{"formula": "clean TiN(100)", "case": "O atom (bonded to Ti of the surface) of the adsorbed product of the step RuO4 → RuO3* + O*, adsorption density 0.86 nm⁻²", "xc": "r²SCAN+rVV10", "remark": "may be in another magnetic state; the product may have lower forms", "d(O–Ti_surf) [Å]": 1.63, "vertical distance above the highest heavy atom of the adsorbate-free surface [Å]": 2.1}
{"formula": "hydroxylated tetragonal SrTiO3(001), SrO-ended, with 3.3 OH that bridge two Sr and 3.3 lattice OH per nm²", "case": "surface O atom (bonded to Ti and 4 Sr; 1.6 Å below the surface's top heavy atom; one of 4 alike)", "xc": "r²SCAN+rVV10", "remark": "the real surface's full reconstruction is left out; the surface is metastable, as it has a lower form", "d_O-Ti [Å]": 1.85, "smallest bonded O–Sr distance [Å]": 2.55, "distance from O to its farthest bonded Sr neighbor [Å]": 2.83}